DFT results

[WC] V2NbSi (Ama2): mean density of states in a window of roughly ±0.2 eV centred on EF = 1.345 states/eV per atom
[MS1] AlB2 (P6/mmm), +1% uniaxial strain along [1-100]: mean density of states in a window of roughly ±0.2 eV centred on EF = 0.128 states/eV per atom, ΔE vs. the undeformed cell = 1.419 meV per atom, uniaxial stress (tension positive) = 4.890 GPa
[LDA (VWN)] FeB-type MnB (Pnma): mean density of states in a window of roughly ±0.2 eV centred on EF = 0.686 states/eV per atom, spin polarisation in the vicinity of the Fermi level = 35.60 %, maximum local spin moment = 1.793 Bohr magnetons
[DFT (PBEsol)] Pd6FeHf (P4/mmm): mean density of states in a window of roughly ±0.2 eV centred on EF = 0.522 states/eV per atom, spin polarisation in the vicinity of the Fermi level = -20.30 %, maximum local spin moment = 3.353 Bohr magnetons, magnetocrystalline anisotropy energy (MAE, easy axis positive) = 0.021 meV per atom, magneto-crystalline anisotropy energy (MAE) per volume (positive values favour an easy axis) = 0.233 MJ/m³, μ_orb of the most magnetic element = 0.081 Bohr magnetons
[TM] In2Ni3Te2 (C2/m): mean density of states in a window of roughly ±0.2 eV centred on EF = 0.475 states/eV per atom
[DFT (r2SCAN)] Cr2Mo2C3 (C2/m), -1.5% uniaxial strain along [010]: mean density of states in a window of roughly ±0.2 eV centred on EF = 0.635 states/eV per atom, ΔE vs. the undeformed cell = 2.618 meV per atom, uniaxial stress (tension positive) = -5.505 GPa
[MS2] SnIn (P-6m2): mean density of states in a window of roughly ±0.2 eV centred on EF = 0.530 states/eV per atom
[TPSS] Mo2Zr2C3N (R-3m): mean density of states in a window of roughly ±0.2 eV centred on EF = 0.395 states/eV per atom